Simulation summary

| compound | space group | system | functional | remark | result |
|---|---|---|---|---|---|
| In2SnBi intermetallic | P4mm, tetragonal | - | r2SCAN+rVV10 | - | magnetic moment per atom 0.0 μ_B/atom |
| PbMg15Ge8Si8N32 | P1, triclinic | - | r2SCANh | - | formation energy from the elements -0.9 eV/atom |
| titanium zinc germanide (Ti4ZnGe7) | I-4m2, tetragonal | (118) surface plane | r2SCAN | - | specific surface energy 1.3 J m-2 |
| WC-type VN(11-22) slab | - | - | r2SCAN | - | specific surface energy 3.4 J m-2 |
| yttrium iridium silicide (YIr2Si) | P63/mmc, hexagonal | - | r2SCAN+rVV10 | - | magnetic moment per atom 0.0 μ_B/atom |
| ReTe2Cl4 | I-4, tetragonal | - | HSE06 with spin-orbit coupling | - | ΔE_g (smallest vertical gap minus band gap, HSE06 with SOC) 0.00 eV; E_g(HSE06) − E_g(HSE06+SOC) 0.36 eV |
| 2H delafossite AgCoO2(10-10) slab | - | - | r2SCAN+rVV10 | - | electron affinity χ from a semilocal functional 4.33 eV; semilocal IP 5.42 eV |
| LiNi2O4 | Imma | (001) surface | r2SCAN | may be polar | specific surface energy 1.2 J m-2 |
| titanium vanadium carbide (Ti2V3C4) | C2/m, monoclinic | Sb at infinite dilution | r2SCAN | - | solution energy of Sb on the C site 6.11 eV; heat of solution of antimony on the carbon sublattice at the solubility limit 6.28 eV; volume change per Sb atom substituting for C 20.3 Å³ |
| yttrium gallium silicide (Y3Ga3Si) | Imm2, orthorhombic | - | r2SCAN | - | formation energy with respect to competing phases 28 meV/atom; density of states at the Fermi level 0.49 per eV per atom |
| Cs2BaNb2O7 | C2/m | - | r2SCAN | - | bulk modulus K 52 GPa |
| CaCrO4·H2O | Pbca | - | r2SCAN | - | magnetic moment per atom 0.0 μ_B/atom |